Computed values

We ran SCAN+rVV10 on the (010) facet of MnZrGe (Pnma, No. 62) (5.6 Å slab) and found that its computed band gap is 0.0 eV.
When Ga2B3N3As2 (Cm, No. 8) is calculated with r2SCAN+SOC (remark: doubtful: it includes the strain energy of another functional's geometry), the ΔH_f is -0.1 eV per atom.
When Pb2Sn4S3Se3 (P-3m1) is calculated with MACE-MPA-0 (machine-learned potential), the lowest ω_opt(Γ) (< 0 if imaginary) is 12.38 cm-1.
When ZrY3O (R-3m, No. 166) is calculated with r2SCAN, the electronic density of states near the Fermi level (within about 0.4 eV) is 1.129 states/eV per atom.
When TaPtSi (Pnma) is calculated with OFR2 (remark: doubtful: it includes the strain energy of another functional's geometry), the ΔH_f is -0.7 eV per atom.
We ran r2SCAN+rVV10 on a Zn-for-vanadium substitution (Zn_V) in A15 PdV3 (Pm-3n, No. 223) (16.7% Zn doping) and found that its electronic density of states near the Fermi level (within about 0.4 eV) is 0.980 states/eV per atom.
We ran LDA on the (110) surface of Ge2Si3 (C2/c) (9.4 Å film, hydrogen-capped) and found that its IP is 4.8 eV.
When Sn2Sr3BaO8 (Amm2, No. 38) is calculated with rigid-ion Morse (force field), the modulus of rigidity (Hill average) is 54.15 GPa, the E_Hill is 139.1 GPa, the maximum zone-centre phonon frequency ω_max of the modelled cell is 853.1 cm-1, the Poisson's ratio from the Hill-averaged bulk and shear moduli is 0.284, the polycrystalline longitudinal sound velocity is 5.514 km s⁻¹ and the aggregate shear-wave velocity V_S is 3.028 km s⁻¹.
We ran SOGGA on a neutral Si interstitial (Si_i) in TiSi3O8 (P3, No. 143) (36-atom supercell, referenced to the pure elements) (remark: doubtful: it includes the strain energy of another functional's geometry) and found that its defect formation energy is 3.3 eV.
When Cr substituting for B (site 2 of 4) in B3Si (Imma) (1 in 24) is calculated with r2SCAN+rVV10, the total magnetic moment per cell is 3 μ_B and the max. atomic spin moment m_s is 2.481 μ_B.
We ran r2SCAN on a Nb-for-Sc substitution (Nb_Sc) (site 2 of 2) in Ga12ZrSc3 (P4/mmm, No. 123) (1 out of 6) and found that its electronic density of states near the Fermi level (within about 0.4 eV) is 0.363 states/eV per atom.
We ran MS0 on NiCo4 (C2/m, No. 12) (remark: doubtful: it includes the strain energy of another functional's geometry) and found that its ΔH_f is -0.2 eV per atom.
When the (010) facet of CrV3 (Immm, No. 71) (4.1 Å slab) is calculated with PBEsol, the surface formation energy is 2.9 J/m^2.
When the (100) surface of LaIrAuAl5 (Imm2) (10.3 Å film) is calculated with PBEsol, the electronic density of states near the Fermi level (within about 0.2 eV) is 0.472 states/eV per atom.
We ran HSE06 on the (010) surface of In8GaBi2 (Immm) (8.0 Å film) (remark: doubtful) and found that its electronic density of states near the Fermi level (within about 0.2 eV) is 0.370 states/eV per atom.
We ran HSE06 on a neutral K vacancy in RbKCd2As2 (P4mm) (24-atom cell) and found that its computed largest gap near E_F is 0.842 eV and its computed energy gap between occupied and unoccupied states is 0.000 eV.
When Zn3Au2Y3 (Cmcm, No. 63) is calculated with HSE06 (remark: doubtful: it includes the strain energy of another functional's geometry), the ΔH_f is -0.6 eV per atom.
We ran PBEsol on the (100) facet of WV (Cmmm, No. 65) (10.7 Å slab) and found that its E_vac − E_F is 3.9 eV.
Experiment gives As2O4 (phase not stated) a formation enthalpy of -734.8 kJ/mol, or -1.269 eV/atom (298 K). When arsenic dioxide (Pnma, No. 62) is calculated with rev-vdW-DF2, the ΔH_f is -1.2 eV per atom.
When the (100) facet of GaIn2As3 (Cmc21, No. 36) (8.2 Å slab) is calculated with r2SCAN, the computed lowest direct band-gap energy E_dir is 1.494 eV.
We ran PBEsol on a neutral interstitial H atom (H_i) in MoNbZrN3 (P-3m1, No. 164) (48-atom supercell) and found that its electronic density of states near the Fermi level (within about 0.4 eV) is 0.376 states/eV per atom.
We ran r2SCAN on the neutral Cr vacancy (V_Cr) (site 1 of 3) in Cr3Ti3CN5 (P3m1, No. 156) (48-atom supercell, referenced to the pure elements) (remark: not the ground state) and found that its defect formation energy is 3.5 eV.
When the (311) facet of fluorite-type purple gold (16.3 Å slab) is calculated with r2SCAN, the surface formation energy is 1.6 J/m^2.
When GaRhLi2 (F-43m, No. 216) is calculated with LAK (remark: doubtful), the index of refraction n for 193 nm light is 1.306.
We ran TM on the (11-20) facet of Ti3HfC2As2 (P3m1, No. 156) (8.0 Å slab) (remark: doubtful: it includes the strain energy of another functional's geometry) and found that its surface formation energy is 2.3 J/m^2.
We ran vdW-DF3-opt2 on the neutral Ca vacancy (V_Ca) (13-fold site) in Cu4Ca3Si2 (C2/m, No. 12) (27-atom supercell) and found that its electronic density of states near the Fermi level (within about 0.4 eV) is 0.475 states/eV per atom.
When the neutral Fe vacancy (V_Fe) in Fe2SrBa3O9 (P-3m1, No. 164) (45-atom supercell) is calculated with r2SCAN+rVV10 (remark: not the ground state), the total magnetic moment per cell is 20 μ_B and the max. atomic spin moment m_s is 2.414 μ_B.
When the neutral Zn vacancy (V_Zn) in Zn2Cu5Au (Pbam, No. 55) (32-atom supercell, referenced to the pure elements) is calculated with PET-OMat-S (machine-learned potential), the defect formation energy is 1.2 eV.
We ran r2SCAN on Sc4Sr2SO7 (C2/m, No. 12) and found that its ΔH_f is -3.5 eV per atom.
When a (100) film of Ti5Sn (about 8 Å thick, with Nb for the outermost Ti) is calculated with HSE06, the computed band gap is 0.0 eV.
We ran PBEsol on the (101) facet of GaAuSe2 (I-42m, No. 121) (15.4 Å slab) and found that its surface formation energy is 0.3 J/m^2.
We ran r2SCAN+SOC on the (010) facet of In3Cu (P21/m, No. 11) (15.8 Å slab) and found that its electronic density of states near the Fermi level (within about 0.2 eV) is 0.371 states/eV per atom.